First-principles data

Calculations on a neutral Hf-on-Pt antisite (site 1 of 2) in Hf1 Pt4 Se10 [P-3m1, #164] (45-site supercell, all Δμ = 0 relative to the elemental phases) with MACE-MPA-0 (machine-learned potential) (remark: doubtful: it includes the strain energy of another functional's geometry) yield an E_f of -1.8 eV. With LDA, we obtain for Ga2 La5 Sn1 [I4/mcm, #140] a density of states N(E) averaged over approximately E_F ± 0.4 eV of 1.190 states/eV per atom. With MACE-MPA-0+D3(BJ) (machine-learned potential), we obtain for a Sb atom occupying a Pb lattice site in tetragonal PbTiO3 [P4mm, #99] (substitution level 1/8) an energy of substitution of 0.7 eV. With HISS, we obtain for a neutral Ge-on-As antisite in As2 Cs2 Ge1 [Ibam, #72] (30-atom supercell) a computed widest gap in the density of states around E_F of 1.160 eV, a computed energy separation between the highest filled and lowest empty states of 1.160 eV, a net μ_spin per cell of 1 Bohr magnetons and a highest spin moment of any atom of 0.307 Bohr magnetons.